yttrium oxytungstate (P2/c, No. 13), chromium incorporated on the yttrium sublattice (CrY) by r2SCAN, against HSE06's band edges -> depth of the donor charge transition level from the CBM 2.98 eV, acceptor transition level relative to the valence band maximum 4.13 eV, depth ΔE of the deepest defect level from the closer of Ec and Ev 1.86 eV
Fe5Zn3 (Cmmm, No. 65) by r2SCAN meta-GGA -> maximum local magnetic moment 2.81 Bohr magnetons, μ_0M_s 1.52 T, unsigned degree of spin polarisation at EF 52 %, ferromagnetic stabilization energy relative to the lowest competing magnetic order 108 meV per magnetic atom
Mg7ZnV8O16 (P-1, No. 2) by HSE06 hybrid DFT -> net spin moment 0.00 μ_B/atom
Y3Sc2Ga3O12 garnet by HSE06 hybrid DFT -> calculated minimum vertical gap between the valence and conduction bands 5.52 eV, calculated band gap including spin-orbit coupling 5.50 eV, mass density 5.19 g/cc, formation energy ΔEcp relative to the most competing phases -23 meV/atom; vs experiment: density = 5.2 g/cm³ (garnet)
CrHf4N5 (R-3m, No. 166) by r2SCAN meta-GGA -> net spin moment 0.24 μ_B/atom
MgCdZn2Se4 (I-4, No. 82) by r2SCAN+rVV10 -> shear modulus G 21 GPa, E 57 GPa
YSe2 (Immm) by HSE06 hybrid DFT -> calculated minimum vertical gap between the valence and conduction bands 1.49 eV, calculated band gap including spin-orbit coupling 0.88 eV
CaLa31 (Pm-3m, No. 221) by r2SCAN meta-GGA -> maximum local magnetic moment 0.57 Bohr magnetons, μ_0M_s 0.00 T, unsigned degree of spin polarisation at EF 0.00 %, ferromagnetic stabilization energy relative to the lowest competing magnetic order -74 meV per magnetic atom
ZrSnS3 (Pnma, No. 62) by the study of doping limits (r2SCAN, against HSE06's band edges) -> CBM energy minus n-type Fermi-level pinning energy -0.11 eV, E_pin(p-type) − E_VBM 0.21 eV, doping limit (lesser of n-type and p-type) -0.11 eV
Ca15PbGe16O48 (Cm, No. 8), start: r²SCAN by GW (G0W0 from r2SCAN) -> calculated Eg 3.63 eV
Hf3Ge2(100) slab (P4/mbm, No. 127) by r2SCAN meta-GGA -> surface formation energy 2.01 J m-2
Sr2PdZn (R3m), neutral Sr vacancy by r2SCAN+rVV10 -> ΔM_tot per vacancy 0.11 Bohr magnetons